Simulation summary

Compound, Symmetry, Functional, Net moment [μB per atom]
PbAl3(BO3)4, "R32, rhombohedral", r²SCAN, 0.04
Mn2RhIr9, "P4/mmm, tetragonal", r²SCAN, 0.00